First-principles data

Q: What does hybrid DFT (HSE06) give for a rhodium atom occupying a silicon lattice site in 3C-SiC (3C polytype, charge -1, spin 1, about Cs symmetry, nucleus: C with 3 Si at 1.84 to 1.87 Å and 1 Rh at 2.02 Å, 2.02 Å from the atom with the most spin, the higher in isotropic coupling's size of 2 such) (remark: the ground state is unsure)?
A: The principal ¹³C hyperfine value (smallest in size) is -0.39 MHz, the principal ¹³C hyperfine value (middle in size) is -2.96 MHz, the principal ¹³C hyperfine value (largest in size) is 13.0 MHz and the core-polarization part of the isotropic ¹³C hyperfine coupling is -5.78 MHz.